Computed values

Crystal, Case, Theory, Remark, ⁷¹Ga quadrupole coupling constant (C_Q) [MHz], EFG tensor asymmetry
amorphous InGaZnO4, "Ga atom (bonded to 4 O; 2.66 Å from the defect) at interstitial H (charge +1; as a hydroxyl; nearest metals In at 2.4 Å, Zn at 2.5 Å, Zn at 2.6 Å, In at 2.6 Å and Ga at 2.7 Å)", DFT (r2SCAN), such values missed their lab check; a learned potential made the glass, -10.6, 0.39